Simulation summary

r2SCAN+rVV10 gives La2CrAlO6 in P4/mmm (remark: not the ground state) a net magnetization of 0.30 μB per atom.
HSE06 predicts that Ag2Li2RhO4 in C2/m has a net magnetization of 0.11 μB per atom.
HSE06 predicts that TiCr2S6 in C2/m (+1.5% uniaxial strain along [010], other dimensions held) has a net magnetization of 0.50 μB per atom.
PBEsol gives CuHf in Pm-3m (remark: doubtful) a net magnetization of 0.07 μB per atom.
HSE06 gives PbMn2Cl6 in P-31m (uniaxial strain ε = -1% along [0001]) a net magnetization of 1.11 μB per atom.
r²SCAN gives CaTiF5 in C2/m (on the lattice of CaCrF5) a net magnetization of 0.00 μB per atom.
r²SCAN predicts that Y3MnAl3Si2 in P-62m has a net magnetization of 0.29 μB per atom.
PBEsol predicts that Pd2Fe3Co2 in Cm (same cell size and shape as Mn2Fe3Co2) has a net magnetization of 1.55 μB per atom.